Compound & Case & Theory & Remark & Log10 of the defect's diffusivity in cm²/s (at 100 °C, Fermi level at the conduction band minimum, with trapping at charge -1) \\
\hline
H interstitial in low-density amorphous InGaZnO$_{4}$ (4.75 g/cm³) & 168-atom sample no. 2 & HSE06 (relaxed in HSE06) + transition-state theory with r2SCAN prefactors & a learned potential made the glass; the activation energy is too high, to judge by measurements & -23.3 \\